[AM05] SnGe2SeTe2 (space group P3m1) (remark: doubtful: it includes the strain energy of another functional's geometry): formation energy per atom = -0.19 eV/atom
[PBE] (110)-oriented CsCl-type RuTi surface, slab thickness = 8.6 Å (remark: doubtful: it includes the strain energy of another functional's geometry): E_surf = 2.56 J/m^2
[PBEsol] Fe (space group Fm3̄m) (remark: doubtful): calculated energy band gap = 0.00 eV [measured: Fe (phase not stated): band gap = 0 eV (a metal, no gap)]
[MACE-MPA-0 (machine-learned potential)] ZnSiN₂ (space group R3m): frequency of the lowest Γ-point optical mode (negative values denote imaginary frequencies) = 153.6 cm-1
[PBE] AlCu (space group R-3m): unit cell dimension a = 2.786 angstrom, unit cell dimension c = 12.39 angstrom, density = 5.414 g/cm3, nearest-neighbor distance averaged over all atoms = 2.618 angstrom, minimum atomic pair distance r_min = 2.618 angstrom [measured: AlCu (η, C2/m): density = 5.31 g/cm³]
[LDA] Mo2S3Se (space group P21/m), sheet, 2 layers: cleaving energy = 0.28 J/m^2
[PET-OMat-S (machine-learned potential)] Al5GaN6 (space group P31m): average volume per atom = 10.8 Å³ per atom
[PBEsol] PbSe (space group Cmcm), sheet, 4 monolayers: conduction band minimum below the vacuum level = 3.66 eV [measured: PbSe (Fm-3m): electron affinity = 4.2 eV]